DFT results

a Ge dangling bond (backed by two O and one Ge) with P in place of the Ge near the interface of GeO2 on Ge(001) (model 2) (1.2 Å deep in a-GeO2, measured from interface 1) was studied in DFT-r2SCAN (remark: one site in one model; a metastable level in HSE06; the defect moves or rebonds away from this site; its depth differs with its charge; the same calculation in HSE06 missed its lab check), where its E(+2/+1) − EV, with EV of Ge equals 0.11 eV.

interstitial O near the interface of Al2O3 on Ge(001) (0.1 Å into the amorphous Al2O3 from interface 2, the lower (001) face of Ge against Al2O3, bonded to 1 Al + 2 Ge at charge 0, bonded to 2 Ge at charge -2) was studied in TASK (remark: one site in one model; one charge is only metastable; includes a wider rearrangement of the stack; its rebonding leaves an atom further out short of a bond; the defect moves or rebonds away from this site; not converged with the cell's size; the same calculation in HSE06 missed its lab check), where its E(0/-1) − EV, with EV of Ge equals 2.07 eV and its E(0/-2) − EV, with EV of Ge equals 1.24 eV.

Within DFT-r2SCAN, near-interface H interstitial in HfO2/Ge(001) (1.4 Å into the amorphous HfO2 from interface 2, the lower (001) face of Ge against HfO2, bonded to 1 O at charge +1, bonded to 2 Hf at charge -1) (remark: one site in one model; one charge is only metastable; includes a wider rearrangement of the stack; its depth differs with its charge; the same calculation in HSE06 missed its lab check) is found to have an E(+1/-1) − EV, with EV of Ge of 1.78 eV.